## rutile (titanium dioxide), Tc replacing Ti (Tc_Ti), net magnetization 1 μB (q = +2), 2 μB (q = +1)
DD-r2SCAN + one-dimensional multiphonon theory with HSE06 coupling results
remark: depends on the cell's size; from an extrapolated curve; other routes probably dominate; such values missed their lab check badly, and real capture can be far faster
electron capture cross-section σn at 300 K via direct multiphonon emission, defect charge q = +2 before capture: 4.2e-23 cm²